| compound | symmetry | functional | bulk elastic modulus [GPa] |
|---|---|---|---|
| Hg4Se3Te | Pmm2 | PBEsol | 49 |
| Ba2Ta2Se2OF2 | I4/mmm | MACE-MPA-0 (machine-learned potential) | 84 |
| V<sub>3</sub>Nb | P4/mmm | SevenNet-l3i5 (machine-learned potential) | 180 |
| Mo<sub>4</sub>Cu | I4/m | PBEsol | 246 |